DFT results

Calculations on Sb on N's site in wurtzite GaN (P63mc) (charge +1, spin 1/2, about C1 symmetry, nucleus: Ga with 3 N at 1.92 to 1.94 Å and 1 Sb at 2.41 Å, 2.41 Å from the atom with the most spin) with r2SCAN on HSE06 geometries (remark: the isotropic part lacks core polarization; in a test radical the isotropic part was over 25% off the all-electron value) yield a Fermi contact term for ⁶⁹Ga of -41.6 MHz and an anisotropic part (A∥ − a_iso)/2 of the ⁶⁹Ga hyperfine interaction of 5.75 MHz.